With r2SCAN+SOC, we obtain for hole transport in bulk Janus 3R-MoSeS (remark: The undoped crystal's own electrons and holes change the coefficient by 10 μV/K or more up to 10¹⁸ per cm³ at 900 K, and the second set's often at heavier doping and lower temperature too. Those values hang on the gap, and on giving electrons and holes the same relaxation time. r2SCAN usually makes a gap too narrow. HSE06 gives these bands a gap of 1.34 eV) a Seebeck coefficient at 600 K and a carrier concentration of 1e+18 cm⁻³ of 560 uV/K, a Seebeck coefficient at 600 K and a carrier concentration of 1e+19 cm⁻³ of 363 uV/K, a Seebeck coefficient at 600 K and a carrier concentration of 1e+20 cm⁻³ of 177 uV/K and a Seebeck coefficient at 600 K and a carrier concentration of 1e+21 cm⁻³ of 55 uV/K.
With r2SCAN+rVV10, we obtain for CuGaTeSe [R3m] (at 300 K) a phonon frequency below which 50% of the heat is carried of 40 1/cm and a phonon frequency below which 90% of the heat is carried of 78 1/cm.
With DFT (r2SCAN), we obtain for Sr2NiN2 [I4/mmm] a mean atomic volume of 18 Å³ per atom.
With r2SCAN+SOC, we obtain for AgCu2TaSe4 [P-42m] a S (undoped, τ ∝ 1/DOS, 900 K) of 288 uV/K.
With HSE06+SOC, we obtain for hole transport in hexacelsian (BaAl2Si2O8) [P-3] (remark: The holes are so heavy that they may hop rather than move in bands, which the calculation assumes) a Seebeck coefficient at 600 K and a carrier concentration of 1e+18 cm⁻³ of 858 uV/K, a Seebeck coefficient at 600 K and a carrier concentration of 1e+19 cm⁻³ of 660 uV/K, a Seebeck coefficient at 600 K and a carrier concentration of 1e+20 cm⁻³ of 462 uV/K and a Seebeck coefficient at 600 K and a carrier concentration of 1e+21 cm⁻³ of 264 uV/K.
With r2SCAN+SOC, we obtain for electrons as charge carriers in C10H16O10Zn [P-1] a Seebeck coefficient at 600 K and a carrier concentration of 1e+18 cm⁻³ of -707 uV/K, a Seebeck coefficient at 600 K and a carrier concentration of 1e+19 cm⁻³ of -509 uV/K, a Seebeck coefficient at 600 K and a carrier concentration of 1e+20 cm⁻³ of -311 uV/K and a Seebeck coefficient at 600 K and a carrier concentration of 1e+21 cm⁻³ of -113 uV/K.
With HSE06+SOC, we obtain for hole transport in Ag2GaBS4 [I-4] a Seebeck coefficient at 300 K and a carrier concentration of 1e+18 cm⁻³ of 604 uV/K, a Seebeck coefficient at 300 K and a carrier concentration of 1e+19 cm⁻³ of 407 uV/K, a Seebeck coefficient at 300 K and a carrier concentration of 1e+20 cm⁻³ of 223 uV/K and a Seebeck coefficient at 300 K and a carrier concentration of 1e+21 cm⁻³ of 102 uV/K.
With r2SCAN+rVV10, we obtain for AgAlTeSe [Cc] a silver phonon band centre of 76 1/cm, an aluminum phonon band centre of 295 1/cm, a tellurium phonon band centre of 111 1/cm and a selenium phonon band centre of 149 1/cm.
With DFT (r2SCAN), we obtain for Y3MnInS7 [P63] (at 300 K) a third-order force as a percentage of the second-order force for classical thermal displacements of 19, a percentage contribution of four-phonon processes to the scattering of heat-carrying phonons of 6 and a percentage contribution of tunneling to thermal conductivity of 22.
Calculations on CuAlTe2 [I-42d] with DFT (r2SCAN) yield a phonon-induced slope of Eg(T) at 300 K without thermal expansion of -0.34 meV/K, an explicit (electron-phonon) part of the zero-point shift of Eg of -42 meV and an electron-phonon renormalization of the band gap at 300 K (fixed lattice) of -119 meV.
Calculations on Y2Cr2O7 [I41/a] with r2SCAN+U yield an Y root mean square displacement (1D RMSD) at 298 K of 0.097 Å, a Cr root mean square displacement (1D RMSD) at 298 K of 0.065 Å and an O root mean square displacement (1D RMSD) at 298 K of 0.075 Å.
Calculations on Mg6ZnMnO8 [P4/mmm] with r2SCAN+U yield a vibrational free energy at 50 K of 67 meV/atom, a vibrational free energy at 100 K of 66 meV/atom, a vibrational free energy at 200 K of 61 meV/atom, a vibrational free energy at 298 K of 48 meV/atom, a vibrational free energy at 600 K of -28 meV/atom and a vibrational free energy at 1000 K of -184 meV/atom.